## Ru3Rh [Pm-3m]
PBEsol results
unit-cell parameter a: 3.769 Å
volumetric mass density: 12.60 g/cm^3
average nearest-neighbour interatomic distance: 2.665 Å

## wurtzite magnesium telluride, -1.5% biaxial strain in the (0001) plane
LDA results
calculated smallest valence-to-conduction band gap at the same k-point: 2.475 eV
expt.: unstrained MgTe (β, wurtzite, P63mc): band gap 3.49 eV (direct)

## NaLiY2Se4 [Cm], on the lattice of NaLiY2S4
mBJ results
orientationally averaged effective hole mass (harmonic average): 0.510 m_e

## AlB2-type ScB2 [P6/mmm], +2% uniaxial strain along [11-20], other dimensions held
PBEsol results
average nearest-neighbour interatomic distance: 2.038 Å
shortest Sc–X distance (X in the first shell): 2.510 Å
maximum distance from Sc to its first-shell neighbors: 2.528 Å